DFT-r2SCAN run on diffusive transport of fluorine along the Σ3[1-10](112) symmetric tilt GB in molybdenum (bcc) (remark: this method missed its lab check) finished: segregation energy from its most stable site in bulk Mo (negative if bound) = -0.98 eV